HSE03 gives 2H-Au(11-20) surface (slab thickness = 8.5 Å) (remark: doubtful: it includes the strain energy of another functional's geometry) a specific surface energy of 0.88 J m⁻². Measurements on Au (Fm-3m) find a mean surface energy of 1.4 J/m² (solid-vapor).
HISS gives tetragonal Co2Pt(110) surface in I4/mmm (slab thickness = 9.3 Å) (remark: doubtful: it includes the strain energy of another functional's geometry) a specific surface energy of 1.26 J m⁻².
r²SCAN gives the (110) surface of MnFe4Al3 in P4/mmm (7.9 Å film) (remark: doubtful) a specific surface energy of 1.36 J m⁻².
GGA-PBEsol predicts that tetragonal YPtZnAl2(100) surface in I4mm (slab thickness = 12.2 Å) has a specific surface energy of 1.56 J m⁻².
GGA-PBEsol predicts that the (11-20) surface of LiCeCu2P2 in P-3m1 (7.9 Å film) has a specific surface energy of 1.28 J m⁻².
MACE-MPA-0 (machine-learned potential) gives rhombohedral Ta3W3Mo(11-20) surface in R3m (slab thickness = 6.8 Å) a specific surface energy of 2.96 J m⁻².
PET-OMAD-S+D3(BJ) (machine-learned potential) predicts that monoclinic BeP2(001) surface in P21/c (slab thickness = 10.3 Å) has a specific surface energy of 1.60 J m⁻².
PET-OMat-S (machine-learned potential) gives tetragonal Zr2N(001) surface in I41/amd (slab thickness = 11.9 Å) a specific surface energy of 1.59 J m⁻².